Computed values

LAK on r²SCAN geometries run on underdense amorphous InGaZnO4 of density 4.75 g/cm³, In atom (with a share of the trapped electrons; neighbours O at 2.14, 2.18, 2.29 and 2.54 Å; nearest metal In at 2.86 Å; 1.94 Å from the defect) at an O vacancy (charge 0; the missing O was bonded to 3 In; nearest metals In at 1.9 Å, In at 2.1 Å, In at 2.4 Å, Ga at 3.3 Å and Ga at 3.6 Å) (remark: such values missed their lab check, which had only other elements; a learned potential made the glass) finished: ¹¹⁵In C_Q = -395 MHz, quadrupole asymmetry parameter η = 0.60